First-principles data

r2SCAN predicts that an O vacancy near the interface of SiO2 on the polar faces of Al0.25Ga0.75N (3.0 Å into the amorphous SiO2 from interface 1, the metal face, (0001), of Al0.25Ga0.75N against SiO2, total charge 0, reaction: Si-Si + H2O → Si-OH + H-Si) (remark: one path at one site in one model; may include a change elsewhere in the stack; not checked against measurements) has a formation energy of the initial state from the neutral site and gas-phase H2O of -1.46 eV, an energy at the top of the minimum-energy path relative to the unreacted neutral site and isolated H2O of 1.94 eV and a FS energy referenced to the separated reactants, neutral site and gas-phase H2O of -0.87 eV. r2SCAN gives an O vacancy near the interface of SiO2 on both polar faces of 4H-SiC (2.6 Å into the amorphous SiO2 from interface 2, the C face, (000-1), of 4H-SiC against SiO2, total charge 0, reaction: Si-Si + H2O → Si-OH + H-Si) (remark: one path at one site in one model; the reactants have a lower arrangement; not checked against measurements) a formation energy of the initial state from the neutral site and gas-phase H2O of -0.07 eV. HISS gives an O vacancy near the interface of HfO2/SiO2 on Si0.5Ge0.5(001) strained to Si (0.3 Å into the Si0.5Ge0.5 from interface 1, the upper (001) face of Si0.5Ge0.5 against SiO2, total charge 0, reaction: Si-Si + H2O → Si-OH + H-Si) (remark: one path at one site in one model; the molecule starts bonded to another atom; not checked against measurements) a formation energy of the initial state from the neutral site and gas-phase H2O of -1.57 eV.